Simulation summary

Within r²SCAN, an Ag dopant on an In site in zinc-blende InN (1 in 16) is found to have a total spin magnetic moment of the cell of 2.074 μ_B and a max. atomic spin moment ms of 0.369 μ_B.
The (10-10) surface of Sr3PtGa3Ge2 (P-62m) (6.2 Å film) was studied in HSE06, where its computed energy band gap equals 0.00 eV.
A C dopant on a B site in alpha-MoB2 (P6/mmm) (1 in 16) was studied in PET-MAD-S 1.6 (machine-learned potential), where its ΔE_sub equals 1.64 eV.
Within LDA, the (10-10) surface of YSc2Al6 (P6/mmm) (6.7 Å film) (remark: doubtful) is found to have a density of states N(E) averaged over approximately EF ± 0.2 eV of 0.705 states/eV per atom.
Within GGA-PBEsol, a slab cut parallel to the (100) plane of Rh4Ni5 (about 8 Å thick ({110} on the underlying cubic axes), with Co for the outermost Ni) is found to have a net spin moment of 0.76 μ_B/atom.
A Sb dopant on a Ge site (site 2 of 6) in Sn3Ge6Si (Cm) (1 in 18) was studied in MACE-MPA-0 (machine-learned potential), where its ΔE_sub equals 0.30 eV.
SrPdMnGe2(100) (I-4m2) (4.3 Å film) was studied in HISS, where its net spin moment equals 0.77 μ_B/atom.
Within LDA, a 2D slab of Ga3SeS2 (Cm) (1 layer) (remark: doubtful) is found to have an IP of 5.94 eV.
A Sn dopant on an Al site (site 3 of 3) in NbIr4Al5 (P4/mmm) (1 in 20) was studied in LDA, where its density of states N(E) averaged over approximately EF ± 0.4 eV equals 0.321 states/eV per atom.
Ba4Ca5Se3Te6 (C2) was studied in r²SCAN0 (remark: doubtful: it includes the strain energy of another functional's geometry), where its alloy formation enthalpy from the P-3m1 parent compounds Ca3SeTe2 and Ba3SeTe2 equals 51.22 meV per atom.
Au8Sb(110) (I4/mmm) (12.6 Å film) was studied in HSE06, where its workfunction equals 4.86 eV.
Na substituting for Mg in orthorhombic MgSiN2 (Pna21) (1 in 8) was studied in v2-sregTM, where its total spin magnetic moment of the cell equals 1.001 μ_B and its max. atomic spin moment ms equals 0.238 μ_B.
Ag2Al3(10-11) (R-3m) (10.2 Å film) was studied in r²SCAN, where its density of states N(E) averaged over approximately EF ± 0.2 eV equals 0.276 states/eV per atom.
PtPdAgGa (P4mm) was studied in GGA-PBEsol, where its ΔHf equals -0.43 eV per atom.
The neutral O interstitial in Mg6RhAg2 (P-3m1) (36-atom cell, from the pure elements) was studied in GGA-PBEsol, where its energy of formation equals -4.08 eV.
Within GGA-PBEsol, a Ge dopant on a Bi site (site 1 of 2) in La4Bi3Te (I4/mmm) (1 in 12) is found to have a density of states N(E) averaged over approximately EF ± 0.4 eV of 0.315 states/eV per atom.
Within r²SCAN, a Fe dopant on a vanadium site in B2 VRu (Pm-3m) (12.5% Fe) is found to have a cell parameter a of 2.992 Å, a mean distance between the dopant and its 8 nearest neighbours of 2.575 Å and a lattice volume change on a per-atom basis of 0.583 %.
A neutral In-site vacancy (next to 12 Cu and 4 In) in Cu8In3Sn (P3m1) (36-atom cell) was studied in r²SCAN, where its density of states N(E) averaged over approximately EF ± 0.4 eV equals 0.270 states/eV per atom.
Within BEEF-vdW, a neutral Nb-site vacancy (next to 3 S and 3 Se) in Nb2Sn2S7Se (P3m1) (36-atom cell, from the pure elements) (remark: doubtful: it includes the strain energy of another functional's geometry) is found to have an energy of formation of 3.79 eV.
double perovskite Sr2YSbO6(010) (5.9 Å film) was studied in r²SCAN+SOC, where its electron affinity χ equals 2.18 eV.
A 2D slab of USb2O6 (C2/m) (1 layer) was studied in r²SCAN+D3(BJ), where its mh* (harmonic average over directions) equals 2.159 mₑ.
Within r²SCAN, Cu2InSn(001) (Pmmn) (7.1 Å film) is found to have an average nearest-neighbor distance of 2.554 Å, a film thickness measured between the outermost atomic centers of 5.410 Å and a minimum nearest-neighbour distance of 2.493 Å.
Within HSE06, Ba4N2BrI (C2/m) is found to have an atomic volume of 30.4 Å³ per atom.
A Zn dopant on a Ge site in GeSb2Te4 (R3m) (1 in 4) was studied in LDA (remark: doubtful: it includes the strain energy of another functional's geometry), where its ΔE_sub equals 0.10 eV.